{"formula": "bare W(110)", "case": "surface W atom (bonded to 10 W, and to C of the adsorbate; level with the adsorbate-free surface's top heavy atom) beside intact adsorbed imidazole, coverage 0.88 per nm²", "xc": "r2SCAN+rVV10", "smallest bond length d(W–W) [Å]": 2.69, "largest bonded W–W distance [Å]": 3.37, "interatomic distance of the W-C bond (substrate to adsorbate) [Å]": 2.21}